DFT results

## low-density amorphous structure of InGaZnO4 at 4.75 grams per cubic centimetre, In atom (bonded to 6 O; to 5 O without the defect; 3.99 Å from the defect) at interstitial H (charge -1; as H on metal; nearest metals Zn at 1.7 Å, In at 2.2 Å, In at 2.2 Å, Ga at 2.9 Å and In at 3.3 Å)
HSE06 on r2SCAN geometries results
remark: such values missed their lab check, which had only other elements; a learned potential made the glass; usually not the lowest form at this charge; includes a lasting rearrangement of the glass
quadrupole coupling C_Q of ¹¹⁵In: 298 MHz